CaBe2Ge2-type SrPt₂As₂; PBE (remark: doubtful: the k-mesh, or the interpolation on it, may be too coarse); density of states within about 0.2 eV of the Fermi level: 0.628 states/eV per atom
Si (Pm-3m), +2% biaxial strain in the (111) plane, other dimensions held; PBEsol; density of states within about 0.2 eV of the Fermi level: 0.448 states/eV per atom; mean Fermi velocity: 12.90 10⁵ m/s; energy relative to the unstrained cell: 9.214 meV/atom; mean in-plane stress, positive in tension: 4.429 GPa
rock-salt CrN (Fm-3m); PBE (remark: not the ground state; doubtful: the average over energy may be far from the value at the Fermi level itself, and can even change the other way); density of states within about 0.2 eV of the Fermi level: 1.138 states/eV per atom
GaVS₄ (No. 65); PBEsol (remark: doubtful); density of states within about 0.2 eV of the Fermi level: 0.407 states/eV per atom
ordered Ge₀.₇₅Sn₀.₂₅C (No. 156); PBE+D3(BJ); density of states within about 0.2 eV of the Fermi level: 0.217 states/eV per atom
delta′-NbN (No. 194), pressure: 15 GPa; PBEsol; density of states within about 0.2 eV of the Fermi level: 0.190 states/eV per atom; mean Fermi velocity: 5.059 10⁵ m/s
MnCoPdNi (No. 25), +2.25% isotropic strain within the (100) plane; revPBE; density of states within about 0.2 eV of the Fermi level: 0.706 states/eV per atom; mean Fermi velocity: 3.257 10⁵ m/s; spin polarisation near the Fermi level: -52.50 %; largest spin moment on one atom: 3.469 μB
TiMoN₂ (No. 187), pressure: 3 GPa; PBEsol; density of states within about 0.2 eV of the Fermi level: 0.338 states/eV per atom; mean Fermi velocity: 2.059 10⁵ m/s